Computed values

Calculations on Sb-121 Moessbauer spectrometry of Mn₅Sb₄ in I4/m with DFT (r2SCAN) yield a Sb Mössbauer shift δ (w.r.t. InSb) of -0.24 mm/s, a nuclear quadrupole coupling constant of antimony of 3.00 mm/s, a principal component of the electric field gradient at the antimony site of -6.85 ×10²¹ V/m² and a quadrupole asymmetry parameter for antimony of 0.01. With DFT (r2SCAN), we obtain for the 121Sb Mössbauer spectrum of MnAmSbO6 in P-31c a Sb Mössbauer shift δ (w.r.t. InSb) of 7.76 mm/s, a nuclear quadrupole coupling constant of antimony of -1.78 mm/s, a principal component of the electric field gradient at the antimony site of 4.07 ×10²¹ V/m² and a quadrupole asymmetry parameter for antimony of 0.22. With r2SCAN+rVV10, we obtain for Sb-121 Moessbauer spectrometry of LaCu₂Sb₂O₄Se₂ in I4/mmm a Sb Mössbauer shift δ (w.r.t. InSb) of -6.14 mm/s, a nuclear quadrupole coupling constant of antimony of 7.40 mm/s, a principal component of the electric field gradient at the antimony site of -16.9 ×10²¹ V/m² and a quadrupole asymmetry parameter for antimony of 0.00. With DFT (r2SCAN), we obtain for Sb-121 Moessbauer spectrometry of TiPd₈Sb₂ in Immm a Sb Mössbauer shift δ (w.r.t. InSb) of 1.62 mm/s, a nuclear quadrupole coupling constant of antimony of 1.03 mm/s, a principal component of the electric field gradient at the antimony site of -2.36 ×10²¹ V/m² and a quadrupole asymmetry parameter for antimony of 0.26. Calculations on Sb-121 Moessbauer spectrometry of CaNi₂Sb₂ in I4/mmm with DFT (r2SCAN) yield a Sb Mössbauer shift δ (w.r.t. InSb) of 1.39 mm/s, a nuclear quadrupole coupling constant of antimony of -8.93 mm/s, a principal component of the electric field gradient at the antimony site of 20.4 ×10²¹ V/m² and a quadrupole asymmetry parameter for antimony of 0.00. Calculations on Sb-121 Moessbauer spectrometry of FrRb₂Sb in Fm3̄m with r2SCAN+rVV10 yield a Sb Mössbauer shift δ (w.r.t. InSb) of 0.92 mm/s and a nuclear quadrupole coupling constant of antimony of 0.00 mm/s. With r2SCAN+rVV10, we obtain for Sb-121 Moessbauer spectrometry of La₈Bi₅Sb in I4̄ a Sb Mössbauer shift δ (w.r.t. InSb) of 1.29 mm/s, a nuclear quadrupole coupling constant of antimony of -3.39 mm/s, a principal component of the electric field gradient at the antimony site of 7.74 ×10²¹ V/m² and a quadrupole asymmetry parameter for antimony of 0.00. Calculations on Sb-121 Moessbauer spectrometry of Hf₃Pt₃Sb₄ in I4̄3d with DFT (r2SCAN) yield a Sb Mössbauer shift δ (w.r.t. InSb) of 1.31 mm/s, a nuclear quadrupole coupling constant of antimony of 7.00 mm/s, a principal component of the electric field gradient at the antimony site of -16.0 ×10²¹ V/m² and a quadrupole asymmetry parameter for antimony of 0.00.